DFT results

| crystal | case | theory | remark | result |
|---|---|---|---|---|
| CCHCHC adsorbed on Al-terminated θ-CuAl2(001) | - | optB88-vdW//rev-vdW-DF2 | the same calculation in rev-vdW-DF2 missed its lab check | formation energy (against CH4(g) and H2(g)) 5.18 eV |
| a-In-Ga-Zn-O (In:Ga:Zn = 2:3:1) containing an Cl_i defect | mean over sites, Fermi level at the conduction band minimum, against ½Cl2 | HISS | a learned potential made the glass; not checked against measurements | formation energy (charge -1) -1.09 eV |
| CH3N(CH2)CH2 on Cu(111) | - | rev-vdW-DF2 | this method missed its lab check | formation energy (against CH4(g), NH3(g) and H2(g)) 3.52 eV |
| Si vacancy near the heterointerface of Si0.5Ge0.5 coherently grown on Si(001) | 3.4 Å into the Si from interface 1, at a site bonded to 4 Si, Fermi level at the VBM of Si0.5Ge0.5, against Si | r²SCAN | one site in one model; the defect moves or rebonds away from this site; not checked against measurements | formation energy (charge -1) 3.99 eV |
| Mo(CO)2 on Mo(111) | - | r²SCAN+rVV10//rev-vdW-DF2 | the same calculation in rev-vdW-DF2 missed its lab check | formation energy (against Mo(s), CH4(g), H2O(g) and H2(g)) 2.09 eV |
| an O vacancy holding one H in amorphous In-Ga-Zn oxide (In:Ga:Zn = 10:1:1) | mean over 5 sites with 3 In around the site, Fermi level at the conduction band minimum, against ½O2 and ½H2 | HSE | a learned potential made the glass; not checked against measurements; some of its traps are shallow in r2SCAN, and may ionise in a larger cell | formation energy (charge -1) 4.76 eV |
| CH3C on N/Ti-terminated TiN(100) | - | r²SCAN+rVV10//rev-vdW-DF2 | the same calculation in rev-vdW-DF2 missed its lab check | formation energy (against CH4(g) and H2(g)) 3.13 eV |
| single water molecule incorporated molecularly or as two hydroxyl groups in amorphous indium gallium zinc oxide (In:Ga:Zn = 2:1:3) | at a site beside a void where it rests at charge 0 as two hydroxyls, with O bonded to Zn at 2.01 Å, In at 2.18 Å, In at 2.30 Å, and O bonded to Zn at 1.92 Å, In at 2.13 Å, Fermi level at the conduction band minimum, against water vapour | HISS | a learned potential made the glass; not checked against measurements, and a related check on crystals missed; without dispersion; one site in one model | formation energy (charge 0) -1.02 eV |
| Ir(cyclo[CH2CHCHCHCHCH])(EtCp) adsorbed on Ir(211) | - | RPBE//rev-vdW-DF2 | the same calculation in rev-vdW-DF2 missed its lab check | formation energy (against Ir(s), CH4(g) and H2(g)) 13.37 eV |
| Al(N(CH3)2)I adsorbed on Al-terminated γ-TiAl(110) | - | optB88-vdW//rev-vdW-DF2 | the same calculation in rev-vdW-DF2 missed its lab check | formation energy (against Al(s), CH4(g), NH3(g), HI(g) and H2(g)) -1.70 eV |
| an interstitial O2 molecule in amorphous In-Ga-Zn oxide (In:Ga:Zn = 1:3:6) | at a site beside a void where it rests at charge 0 as a triplet O2 molecule, with O bonded to no metal, and O bonded to no metal, Fermi level at the conduction band minimum, against O2 gas | r²SCAN | a learned potential made the glass; not checked against measurements, and a related check on crystals missed; without dispersion; one site in one model | formation energy (charge 0) 0.03 eV; formation energy (charge -1) -0.13 eV; formation energy (charge -2) -0.62 eV |
| O-site N in amorphous In-Zn mixed oxide ([In]:[Zn] = 1:2) | at an O site originally bonded to Zn at 2.00 Å, In at 2.08 Å, Zn at 2.09 Å, In at 2.09 Å, Fermi level at the conduction band minimum, against ½N2 and ½O2 | r²SCAN | a learned potential made the glass; not checked against measurements, and a related check on crystals missed; one site in one model; may include the glass's own relaxation | formation energy (charge +1) 4.66 eV; formation energy (charge -1) 4.30 eV |
| one H2O molecule incorporated in a-Ga2O3 (intact or as two OH groups) | at a site beside a void where it rests at charge 0 as two hydroxyls, with O bonded to Ga at 1.93 Å, Ga at 2.07 Å, Ga at 2.23 Å, and O bonded to Ga at 1.98 Å, Ga at 2.05 Å, Fermi level at the conduction band minimum, against water vapour | DD-PBE0 | a learned potential made the glass; not checked against measurements, and a related check on crystals missed; without dispersion; one site in one model | formation energy (charge 0) -0.74 eV |
| O vacancy near the interface of amorphous HfO2 on monolayer MoS2 | 3.1 Å into the amorphous HfO2 from interface 1, at a site bonded to 3 Hf, Fermi level at the VBM of monolayer MoS2, against O2 molecules | r²SCAN+rVV10 | one site in one model; not checked against measurements | formation energy (charge +1) 3.86 eV |
| Hf(CH2)(CH3) on Hf/N-terminated HfN(100) | - | rev-vdW-DF2 | this method missed its lab check | formation energy (against Hf(s), CH4(g) and H2(g)) 1.14 eV |
| H_i near the Si3N4/GaN interface, both polar faces of GaN | 0.0 Å into the amorphous Si3N4 from interface 2, the N face, (000-1), of GaN against Si3N4, bonded to 1 N at charge +1, bonded to 1 N at charge -1, Fermi level at the VBM of GaN, against H2 molecules | HISS | one site in one model; the H stays a proton, with its electrons on the stack's own atoms; not checked against measurements | formation energy (charge 0) 0.47 eV; formation energy (charge -1) 1.53 eV |
| N-vacancy defect near the interface between Si2N2O and Si(001) | 1.7 Å into the amorphous Si2N2O from interface 2, at a site bonded to 3 Si, Fermi level at the VBM of Si, against N2 molecules | HISS | one site in one model; a nearby site is lower; a lower state of another sort isn't counted; not checked against measurements | formation energy (charge +1) 3.03 eV |
| interstitial F in amorphous InGaZnO4 | at a site where it rests at charge -1 as a fluoride ion, with F bonded to Ga at 1.90 Å, Zn at 2.07 Å, Fermi level at the conduction band minimum, against ½F2 | HISS | a learned potential made the glass; not checked against measurements; one site in one model | formation energy (charge -1) -3.47 eV |
| SiH2 adsorbed on Si-terminated ZrSi2(021) (axes c < a < b) | - | RPBE//rev-vdW-DF2 | the same calculation in rev-vdW-DF2 missed its lab check | formation energy (against SiH4(g) and H2(g)) -0.43 eV |
| F interstitial in an amorphous In-Zn mixed oxide (In:Zn = 1:1 by moles of metal) | at a site where it rests at charge -1 as a fluoride ion, with F bonded to Zn at 2.18 Å, In at 2.22 Å, In at 2.36 Å, In at 2.46 Å, Fermi level at the conduction band minimum, against ½F2 | r²SCAN | a learned potential made the glass; not checked against measurements; one site in one model | formation energy (charge -1) -3.16 eV |
| COOH adsorbed on Ru(0001) precovered with 1.3 (EtCp) per nm² | 1.59 nm² cell | r²SCAN+rVV10//rev-vdW-DF2 | the same calculation in rev-vdW-DF2 missed its lab check on clean surfaces | formation energy (against H2O(g), CH4(g) and H2(g)) 0.95 eV |
| F on O's site in amorphous In-Ga-Zn oxide (In:Ga:Zn = 1:2:1) | mean over 3 sites with 1 In + 1 Ga around the defect's anion, Fermi level at the conduction band minimum, against ½F2 and ½O2 | HSE | a learned potential made the glass; not checked against measurements; some of its traps are shallow in r2SCAN, and may ionise in a larger cell | formation energy (charge -1) 0.23 eV |
| a-Al2O3/a-InGa3Zn2O8 interface with a nearby oxygen vacancy | 2.6 Å into the amorphous InGa3Zn2O8 from interface 1, at a site bonded to 1 Ga + 2 Zn, Fermi level at the VBM of amorphous InGa3Zn2O8, against O2 molecules | HSE | one site in one model; includes a wider rearrangement of the stack; not converged with the cell's size; a lower structure may be missing; not checked against measurements | formation energy (charge +2) -1.98 eV |
| CH2N(C)CH2 adsorbate on Ni-terminated δ-Ni2Si(100) (lattice axes b < a < c) | - | RPBE//rev-vdW-DF2 | the same calculation in rev-vdW-DF2 missed its lab check | formation energy (against CH4(g), NH3(g) and H2(g)) 6.11 eV |